DFT results

ScAm3O6 (R-3, No. 148) by r²SCAN => magnitude of ms(Am) with SOC 5.20 μ_B, total spin magnetization with SOC 17.49 μB per formula unit
TlCoPuS3 (P21/m) by r²SCAN => magnitude of ms(Co) with SOC 1.90 μ_B, magnitude of ms(Pu) with SOC 4.23 μ_B
Ba2EuPuO6 (P21/c, No. 14) by r²SCAN => magnitude of ms(Eu) with SOC 5.93 μ_B, magnitude of ms(Pu) with SOC 2.53 μ_B
MnPtRhO6 (P-31c, No. 163) by r²SCAN => magnitude of ms(Mn) with SOC 2.45 μ_B, magnitude of ms(Rh) with SOC 0.35 μ_B, total spin magnetization with SOC 0.98 μB per formula unit
TaVRuGa (F-43m, No. 216) by r²SCAN => magnitude of ms(V) with SOC 2.23 μ_B, magnitude of ms(Ru) with SOC 0.27 μ_B, total spin magnetization with SOC 2.94 μB per formula unit
Fr3ZnF6 (Fm-3m, No. 225) by r²SCAN => magnitude of ms(Zn) with SOC 0.23 μ_B, total spin magnetization with SOC 0.94 μB per formula unit
La2Ni15Au2 (R-3m, No. 166) by r²SCAN => magnitude of ms(Ni) with SOC 0.55 μ_B, total spin magnetization with SOC 6.86 μB per formula unit
IrBr3Cl (Cc, No. 9) by r²SCAN+rVV10 => magnitude of ms(Ir) with SOC 0.26 μ_B
PdAuF6 (P21/c) by r²SCAN => magnitude of ms(Au) with SOC 0.49 μ_B
CmCr2B6 (Immm, No. 71) by r²SCAN => Cm spin moment magnitude (with SOC) 6.33 μ_B, magnitude of ms(Cr) with SOC 0.40 μ_B, total spin magnetization with SOC 5.57 μB per formula unit
LiMnPu2O8 (Cmmm, No. 65) by r²SCAN+U => magnitude of ms(Mn) with SOC 3.27 μ_B, magnitude of ms(Pu) with SOC 1.90 μ_B, magnitude of ms(O) with SOC 0.11 μ_B, total spin magnetization with SOC 7.77 μB per formula unit
Ba2PdIrO6 (I4/m, No. 87) by r²SCAN => magnitude of ms(Ir) with SOC 0.91 μ_B, magnitude of ms(O) with SOC 0.15 μ_B
Rb3K2US6 (C2/m) by r²SCAN+rVV10 => magnitude of ms(U) with SOC 0.17 μ_B, magnitude of ms(S) with SOC 0.14 μ_B, total spin magnetization with SOC 1.00 μB per formula unit
CsBiCuF6 (P1) by r²SCAN+U => magnitude of ms(Cu) with SOC 0.79 μ_B, total spin magnetization with SOC 1.00 μB per formula unit
Ba3Pa2PuN6 (C2/m) by r²SCAN => magnitude of ms(Pu) with SOC 3.90 μ_B
Ra2AmTaO6 (I4/m, No. 87) by r²SCAN => magnitude of ms(Am) with SOC 5.17 μ_B, total spin magnetization with SOC 5.82 μB per formula unit
Na2PbNp3S8 (R3m, No. 160) by r²SCAN+rVV10 => magnitude of ms(Np) with SOC 2.76 μ_B
Fr2AmO2F4 (C2/m, No. 12) by r²SCAN => magnitude of ms(Am) with SOC 2.45 μ_B, magnitude of ms(O) with SOC 0.15 μ_B, total spin magnetization with SOC 2.87 μB per formula unit
Fe6Ni2Pt (C2/m, No. 12) by r²SCAN => magnitude of ms(Fe) with SOC 2.97 μ_B, magnitude of ms(Ni) with SOC 0.82 μ_B, magnitude of ms(Pt) with SOC 0.35 μ_B, total spin magnetization with SOC 18.94 μB per formula unit
tantalite-(Mn) (manganese tantalate) by r²SCAN+U => magnitude of ms(Mn) with SOC 4.23 μ_B
RbBeUS4 (P21/m) by r²SCAN => magnitude of ms(U) with SOC 1.08 μ_B
CoIrZnGa (F-43m, No. 216) by r²SCAN => magnitude of ms(Co) with SOC 1.33 μ_B
CoPtCl6 (C2/c, No. 15) by r²SCAN+U+rVV10 => magnitude of ms(Co) with SOC 2.67 μ_B
Rb2NiPu3O12 (R-3m) by r²SCAN => magnitude of ms(Ni) with SOC 1.51 μ_B, total spin magnetization with SOC 5.83 μB per formula unit
MnGaIrO6 (C2/c, No. 15) by r²SCAN+U => magnitude of ms(Mn) with SOC 3.32 μ_B, magnitude of ms(Ir) with SOC 0.79 μ_B
MgTi2FeIr2Al2 (P-4m2, No. 115) by r²SCAN => magnitude of ms(Fe) with SOC 2.22 μ_B
BaSb(PO4)2 (P-3) by r²SCAN => magnitude of ms(Sb) with SOC 0.19 μ_B
KPuBr6 (R-3, No. 148) by r²SCAN+U => magnitude of ms(Pu) with SOC 3.44 μ_B
CsLiReBr6 (P-31c, No. 163) by r²SCAN+rVV10 => magnitude of ms(Re) with SOC 1.92 μ_B
InCrTe2 (P-3m1, No. 164) by r²SCAN+rVV10 => magnitude of ms(Cr) with SOC 3.40 μ_B
HfCrB4 (Cmmm, No. 65) by r²SCAN => magnitude of ms(Cr) with SOC 1.19 μ_B
Cs2PbCrBr6 (I4/mmm, No. 139) by r²SCAN+U+rVV10 => magnitude of ms(Cr) with SOC 3.55 μ_B